First-principles data

reaction Mo(N(CH3)2)4(g) + 2/3 Si3H8(g) → MoSi2(s) + 4 HN(CH3)2(g) + 2/3 H2(g) by optB88-vdW//rev-vdW-DF2 (remark: this method missed its lab check, putting depositions too far uphill) -> ZPE-uncorrected reaction energy (electronic energies only) -2.82 eV, reaction free energy at 200 °C with each gas at 1 bar -4.36 eV, reaction free energy at 300 °C with each gas at 1 bar -4.73 eV, reaction free energy at 400 °C with each gas at 1 bar -5.09 eV
aqueous GeCl3-OGeH3 + H3PO4 reaction (Ge–O cleavage, GeO2 cluster model), explicit solvation by 3 further H2O, 1 mol dm⁻³ etchant, by an associative mechanism by ωB97M-V/C-PCM//B3LYP-D4 (remark: this method missed its lab check) -> Gibbs energy of activation at 25 °C taken as the largest increase from the reactants or any preceding minimum 56.1 kJ/mol, log10(k_Eyring/s⁻¹) per bond at 25 °C with 1 mol/L etchant 3.0
fcc-Rh(111)/FeB-structured TiSi(010) heterointerface, written bottom/top, 15:3 surface unit cells matched, mismatch strain up to 1.9%, each crystal twisted by 8° from the previous one (close-packed rows) by PBEsol + Landauer transport (remark: the same calculation in r2SCAN missed its lab check on sharp joins of pure metals; an idealized interface; a lower structure may exist) -> area-specific resistance 4.26 fΩ m², mean electron reflection probability for incidence from the lower Rh 92.8 %, mean electron reflection probability, upper TiSi side 40.9 %, area-normalised Landauer conductance, G/A 0.1568 ×10¹⁵ S/m²
amorphous SiO2 surface with an OH density of 4.1 nm⁻², reaction O-[C3H9Si]* + Hf(NO3)4 → O-Hf(NO3)3* + [C3H9Si]NO3 at a full inhibitor layer of (dimethylamino)trimethylsilane (bound by SiMe3(NMe2) + H* → SiC3H9* + C2H7N; 2.8 per nm²), less one molecule per cell,, A = 1.45 nm² per cell by optB88-vdW//r²SCAN+rVV10 (remark: not checked against measurements; one patch of a glass that a learned potential made; the slab has a lower form) -> ΔE‡ relative to the separated reactants 0.80 eV, transition-state energy relative to the adsorbed state 1.95 eV, reaction energy from the separated reactants to the adsorbed products -0.60 eV, reaction energy including product desorption, relative to the separated reactants -0.09 eV
the reactant complex of the gas-phase protolysis Ir(acac)(cod) + HI → Ir(cod)I + Hacac, singlet; Hacac: acetylacetone (enol), acac: acetylacetonate, cod: 1,5-cyclooctadiene by ωB97X-D3(BJ) -> hydrogen–oxygen distance for the bond that the reaction forms 2.62 Å, Mayer bond order for the hydrogen–oxygen bond established in the course of the reaction 0.00
amorphous In-Ga-Zn oxide (In:Ga:Zn = 2:1:3), Ga atom (neighbours O at 1.89, 1.90, 2.02 and 2.02 Å; H at 1.68 Å; nearest metal Zn at 2.72 Å; 1.68 Å from the defect) at interstitial H (charge -1; as H on metal; nearest metals Ga at 1.7 Å, Zn at 2.0 Å, Zn at 2.4 Å, Zn at 2.8 Å and Zn at 3.2 Å) by LAK ΔSCF on r²SCAN geometries (remark: not checked against measurements; a learned potential made the glass; usually not the lowest form at this charge; without the cell's charged background, about 0.2 eV higher per unit of positive charge) -> Ga 2p binding energy relative to the average for gallium in the defect-free film -0.41 eV
interstitial O2 molecule in 4:1:1 amorphous In-Ga-Zn oxide (ratio In:Ga:Zn), site beside a cavity, triplet O2 when q = 0, no metal–O bond at either end, n-type limit with EF at the CBM, vs. O2 gas by HSE06 (remark: a learned potential made the glass; not checked against measurements, and a related check on crystals missed; without dispersion; one site in one model) -> E_f (q = 0) 1.26 eV, E_f (q = -1) 0.51 eV, E_f (q = -2) -0.27 eV
fluorinated α-Al2O3(0001), with 15.3 F per nm², reaction Al* + 3 F* + HCOOH(g) → Al vacancy + AlF2(HCOO)(g) + HF(g) at a top Al atom (originally bonded to 3 O and 3 F), 1.37 nm² cell by r²SCAN+rVV10 (remark: this method missed its lab check on which materials etch) -> net reaction energy per atom removed 4.50 eV
amorphous InGaZnO4 (cooled at 3 K/ps), O atom (bonded to 3 Ga; 3.84 Å from the defect) at interstitial H (charge -1; as H on metal; nearest metals In at 1.7 Å, Zn at 2.5 Å, Ga at 2.7 Å, Ga at 2.7 Å and Ga at 3.6 Å) by LAK on r²SCAN geometries (remark: such values missed their lab check; a learned potential made the glass; usually not the lowest form at this charge; includes a lasting rearrangement of the glass) -> C_Q(¹⁷O) 3.20 MHz
amorphous indium gallium oxide with an atomic In:Ga ratio of 1:2, O atom (bonded to 2 In and 2 Ga; 2.51 Å from the defect) at an O vacancy holding one H (charge -1; as H on metal; the missing O was bonded to 1 In and 3 Ga; nearest metals In at 2.0 Å, Ga at 2.1 Å, Ga at 2.2 Å, Ga at 2.4 Å and Ga at 3.2 Å) by HSE06 on r²SCAN geometries (remark: such values missed their lab check; a learned potential made the glass; metals trap two of the electrons, and in HSE06 such forms are almost never as stable as charge +1) -> C_Q(¹⁷O) 2.43 MHz
β-Si3N4(0001) (NH2: 6.0 nm⁻², NH: 6.0 nm⁻²), band of the symmetric N-H stretch of weakly hydrogen-bonded NH2 bonded to Hf and Si (one mode per cell) at the reacting site before the step N-HfCl3* + NH3 → N-HfCl2(NH2)* + HCl (earlier: HfCl4 binds at N-H and loses Cl as HCl), in-plane cell area of 1.5 nm² by rev-vdW-DF2 -> average length of the stretching bonds 1.024 Å
4H-carborundum [P6_3mc], nitrogen–arsenic complex (N_i–As_Si), 4H polytype, charge +1, spin 1/2, on the quasi-cubic site of Si, about C1 symmetry, nucleus: C with 4 Si at 1.86 to 1.89 Å, 2.81 Å from the atom with the most spin by DD-PBE0 on HSE06 geometries -> A_iso(¹³C) 16.6 MHz, ¹³C anisotropic hyperfine parameter b (A∥ = a + 2b) 3.16 MHz, local spin population from Voronoi analysis 0.028 electrons
clean cobalt (0001) surface, reaction Ru(tmm)(CO)3 → C7H5O3Ru* + H* (by C-H scission; Ru(tmm)(CO)3 = tricarbonyl(trimethylenemethane)ruthenium) at a full inhibitor layer of 3-hexyne (bound by hexyne → C6H9* + ½ H2; 3.4 per nm²), A = 1.47 nm² per cell by optB88-vdW//r²SCAN+rVV10 (remark: not checked against measurements; the top may be a constrained point on the way into the layer) -> ΔE‡ relative to the separated reactants 1.86 eV, TS energy on the inhibited surface relative to that on the uninhibited surface, each at its best site 3.83 eV
amorphous In-Ga-Zn-O (In:Ga:Zn = 1:3:6), Zn atom (bonded to 4 O; 2.43 Å from the defect) at interstitial H (charge -1; as a hydroxyl; nearest metals Zn at 2.4 Å, Zn at 2.4 Å, Zn at 2.6 Å, Ga at 2.7 Å and Ga at 2.8 Å) by LAK on r²SCAN geometries (remark: such values missed their lab check; a learned potential made the glass; metals trap two of the electrons, and in HSE06 such forms are almost never as stable as charge +1; includes a lasting rearrangement of the glass) -> ⁶⁷Zn NMR quadrupolar coupling parameter C_Q 24.8 MHz
the reaction HCl* → Cl* + H* on Hf/N-terminated HfN(100) by harmonic transition-state theory on r²SCAN+rVV10//rev-vdW-DF2 (remark: the same calculation in rev-vdW-DF2 missed its lab check on barriers; the program warned about an electronic state; probably too high; no saddle, as the path falls straight to the products; a reactant or product has no intact minimum) -> log10 of the reverse rate constant in s⁻¹ at 300 °C, per site at unit coverages -11.3
Ge_Sn in free-standing puckered monolayer SnS by HSE06 (remark: such sites, shapes and spins missed their lab check) -> spin magnetic moment per supercell, charge state +2 0.0 Bohr magnetons, shortest Ge–S interatomic distance at charge +2 2.21 Å, net atomic charge of Ge from Bader analysis, charge state +2 1.47 e, spin magnetic moment per supercell, charge state +1 1 Bohr magnetons, shortest Ge–S interatomic distance at charge +1 2.25 Å, net atomic charge of Ge from Bader analysis, charge state +1 1.11 e
interstitial H near the a-HfO2/a-In2O3 interface, on the a-HfO2 side, 0.5 Å from interface 2, bonds: 1 O at charge +1, 2 In at charge -1 by r2SCAN (remark: one site in one model; a metastable level in HSE06; its depth differs with its charge; the same calculation in HSE06 missed its lab check) -> (0/-1) charge transition level above the VBM of amorphous In2O3 0.76 eV
adsorbate-free Ir(111), C atom (bonded to 3 H and N; one of 2 alike) of intact adsorbed SiMe3(NMe2), θ = 0.98 nm⁻² by r²SCAN on r²SCAN+rVV10 geometries -> ground-state q_Bader(C) 0.23 e, Bader atomic charge q(C) in the core-hole final state, hole charge counted -0.81 e, change in adsorbate Bader electron population from the ground state to the core-hole state (overestimates electron transfer) 0.41
pristine RuAl (110) facet, surface Al atom (bonded to 6 Ru and 3 Al, and to O of the adsorbate; level with the adsorbate-free surface's top heavy atom; one of 2 alike) beside intact adsorbed acetone, θ = 1.00 nm⁻² by RPBE ΔSCF on r²SCAN+rVV10 geometries (remark: its lab check passed, but had no case like this; its calibration, in a metal, may not carry over) -> Al 2p3/2 XPS peak position on a Fermi-referenced binding-energy scale calibrated with one measured line 72.33 eV
orthorhombic Pt3Si, r²SCAN geometry, c < a < b setting by HSE06 -> (ρ₀λ)_a, constant mean free path 36.2 ×10⁻¹⁶ Ω m², ρ₀λ product along b (constant mean free path approximation) 24.8 ×10⁻¹⁶ Ω m², c-axis ρ₀λ figure of merit in the constant-mean-free-path approximation 31.5 ×10⁻¹⁶ Ω m², ratio λ/⟨σ⟩ of mean free path to direction-averaged conductivity (constant λ) 30.1 ×10⁻¹⁶ Ω m²
one boron atom incorporated at the ruthenium lattice site 4.2 Å below the ruthenium/silicon-terminated (110) surface of RuSi with the CsCl-type structure, structural relaxation displaces boron from the site by BEEF-vdW on rescaled rev-vdW-DF2 geometries (remark: the same calculation in rev-vdW-DF2 missed its lab check on pure metals) -> E_subst for B replacing Ru, with μ(B) = E(BH3, gas) − (3/2)E(H2, gas) and μ(Ru) = E(solid Ru) per atom 3.06 eV
hexagonal WC (tungsten monocarbide) [P-6m2], nickel diffusing interstitially by r2SCAN -> Bader atomic charge of nickel in the transition-state configuration -0.23 e, Ni magnetic moment at the saddle point 0.56 Bohr magnetons, V_rel (saddle point) 13.1 Å^3, d_min(Ni-C) at the TS 1.94 Å, d_min(Ni-W) at the TS 2.27 Å
free-standing rock-salt (Fm-3m) MgO(210) slab with 16 cation layers, 4 adsorbed H2O per face in a 2×1 cell (39 Å²) by LDA on r²SCAN+rVV10 geometries (remark: not checked against measurements) -> energy relative to the bulk rock salt (Fm-3m) phase and free H2O at 0 K -153.2 meV per cation
unmodified HfO2(001) in the monoclinic phase, ordered monolayer of the carboxylic acid C11H5F17O2 (R-COOH → RCOO* + H*, R = 1H,1H,2H,2H-perfluorodecyl, H* on a surface anion), coverage 3.79 molecules nm⁻², 1 per surface cell by optB88-vdW on rev-vdW-DF2 geometries (remark: not checked against measurements; includes a rearrangement of the surface) -> energy of reaction per attached molecule starting from the unfunctionalised substrate and the gas (negative if downhill) -3.64 eV
TiN(111) with 1 ML O on the next N sites, H on 1/3 of the O, and adsorbed MoCl5, coverage 1.08 × 10¹⁴ cm⁻², molecular state by r²SCAN+rVV10 (remark: not checked against measurements; an idealized termination; a bond of the surface opens) -> energy of adsorption, negative when adsorption is favorable -2.29 eV
isolated GaN(0001) slab of 3 cation planes built from the P6_3mc wurtzite phase, (2×2) cell, OH⁻(ads) on the (+) face, H⁺(ads) on the (−) face, 3 of each per 35 Å² by HSE06 on r²SCAN+rVV10 geometries (remark: not checked against measurements; sensitive to the arrangement of H; the k-mesh can miss a band edge) -> ionization energy (IE) of the surface toward which the polarization points 7.47 eV, IP (P⁻ surface) 4.95 eV, depth of the conduction band minimum below the vacuum level of the positive polar face 4.15 eV, electron affinity E_vac − EC on the side with negative bound polarization charge 1.63 eV, theoretical band-gap energy (counting any surface states) 3.3 eV
the gas-phase reaction TaCl4(OMe) → TaCl3(OMe) + Cl by a collision-limit estimate on PBE0-D3(BJ) (remark: not checked against measurements) -> upper bound on log10(k∞/s⁻¹) at 200 °C -24.3, upper bound on log10(k∞/s⁻¹) at 300 °C -17.0, upper bound on log10(k∞/s⁻¹) at 400 °C -12.0
bimolecular gas-phase exchange IrH(CO)4 + SiH2Cl2 → IrCl(CO)4 + SiH3Cl by r²SCAN-D4//ωB97X-D3(BJ) (remark: not checked against measurements; part of the path wasn't followed, so the barrier may be higher) -> enthalpy of the singlet transition state relative to the separated reactants at 298 K 178.6 kJ/mol
gas-phase reaction AuMe3(SMe2) → AuMe3 + Me2S by PBE0-D3(BJ) -> d(Au-S) to the leaving ligand in the reactant 2.400 Å, Wiberg-Mayer bond order to the leaving group (total) 0.28, relaxed force constant of the dissociating bond 109 N/m, q_Bader(leaving ligand) in the reactant 0.25 e, vertical bond dissociation energy, electronic energy only 140 kJ/mol
isolated system of one neutral helium atom and one neutral krypton atom, in the lowest electronic state located by scalar-relativistic r²SCAN -> highest occupied molecular orbital energy at a separation of 0.07 Å -3.48 eV, highest occupied molecular orbital energy at a separation of 0.1 Å -3.28 eV, highest occupied molecular orbital energy at a separation of 0.125 Å -3.16 eV, highest occupied molecular orbital energy at a separation of 0.15 Å -3.09 eV, highest occupied molecular orbital energy at a separation of 0.2 Å -3.13 eV, highest occupied molecular orbital energy at a separation of 0.25 Å -3.21 eV
amorphous-phase AlOF, reaction Al(NH3)* + 3 F* → Al vacancy + AlF3(NH3)(g) at a top Al atom (originally bonded to 4 F and 2 O), restructured surface, 1.39 nm² supercell by rev-vdW-DF2//r²SCAN+rVV10 (remark: not checked against measurements; a state may be metastable; one site of one small amorphous model) -> energy change on desorption of the etch product 4.09 eV
a single Rh adatom at an A step (with a square microfacet), with Sb in every second site of its edge, of Rh(111) by PBEsol (remark: the same calculation in r2SCAN+rVV10 missed its lab check on metal adatoms; the adatom is metastable, as it's lower once it enters or rearranges the surface; the added element's arrangement is assumed) -> step-foot adsorption energy, E_ads = E(slab+atom) − E(slab) − E(atom) -6.039 eV